Computed values

Compound & Theory & Remark & Calculated insulator band gap [eV] \\
\hline
amorphous Ga0.6Si0.4O1.24N0.31 on 4H-SiC & dielectric-dependent PBE0 & a learned potential made the glass & 5.137 \\
a-Ti0.9Ta0.1O2.05 gate dielectric on GaN & dielectric-dependent PBE0 & a learned potential made the glass & 4.655 \\
a-La0.8B0.2O1.5 gate dielectric on 4H-SiC & dielectric-dependent PBE0 & a learned potential made the glass & 5.636 \\
a-Tm0.8Ti0.2O1.6 gate dielectric on GaN & dielectric-dependent PBE0 & a learned potential made the glass; 4f levels left out & 5.598 \\
a-Ti0.9Sc0.1O1.95 gate dielectric on GaN & dielectric-dependent PBE0 & a learned potential made the glass & 4.766 \\
a-Al0.8Zr0.2O1.6 gate dielectric on 3C-SiC & dielectric-dependent PBE0 & a learned potential made the glass; this method failed its lab check & 6.918 \\
a-Mg0.6Al0.4O1.2 gate dielectric on 3C-SiC & dielectric-dependent PBE0 & a learned potential made the glass; this method failed its lab check & 6.399 \\
a-Si0.9Mg0.1O1.9 gate dielectric on GaN & dielectric-dependent PBE0 & a learned potential made the glass & 8.867 \\
a-Al0.5Hf0.5O1.5N0.17 gate dielectric on GaN & dielectric-dependent PBE0 & a learned potential made the glass & 5.746 \\
a-Ti0.6Sr0.4O1.6 gate dielectric on GaN & dielectric-dependent PBE0 & a learned potential made the glass & 5.615 \\
a-Y0.8Si0.2O1.6 gate dielectric on GaN & dielectric-dependent PBE0 & a learned potential made the glass & 6.271 \\
a-Al0.5B0.5O0.91N0.39 gate dielectric on 4H-SiC & dielectric-dependent PBE0 & a learned potential made the glass & 6.791 \\
a-Al0.8La0.2O0.91N0.39 gate dielectric on InP & dielectric-dependent PBE0 & a learned potential made the glass; this method failed its lab check & 4.984 \\
amorphous Si0.6Be0.4O1.6 on 4H-SiC & dielectric-dependent PBE0 & a learned potential made the glass & 9.267 \\
a-Si0.9Al0.1O1.95 gate dielectric on WS2 monolayer & dielectric-dependent PBE0 & a learned potential made the glass; this method failed its lab check & 9.320 \\
a-Hf0.5In0.5O1.5N0.17 gate dielectric on GaN & dielectric-dependent PBE0 & a learned potential made the glass & 3.605 \\
a-SrO gate dielectric on MoSe2 monolayer & dielectric-dependent PBE0 & a learned potential made the glass; this method failed its lab check & 4.125 \\
a-Lu0.8Sc0.2O1.5 gate dielectric on GaN & dielectric-dependent PBE0 & a learned potential made the glass & 5.764 \\
a-Ti0.8Al0.2O1.9 gate dielectric on GaN & dielectric-dependent PBE0 & a learned potential made the glass & 4.718 \\
a-Nb0.7Al0.3O2.2 gate dielectric on GaN & dielectric-dependent PBE0 & a learned potential made the glass & 5.798 \\
a-SrO gate dielectric on 4H-SiC & dielectric-dependent PBE0 & a learned potential made the glass & 4.125 \\
a-La2Ti2O7 gate dielectric on InGaAs2 & dielectric-dependent PBE0 & a learned potential made the glass; this method failed its lab check & 5.086 \\
amorphous Hf0.9Sc0.1O1.95 on Si & dielectric-dependent PBE0 & a learned potential made the glass; this method failed its lab check & 6.061 \\
a-Zr0.7Sr0.3O1.7 gate dielectric on 4H-SiC & dielectric-dependent PBE0 & a learned potential made the glass & 5.811 \\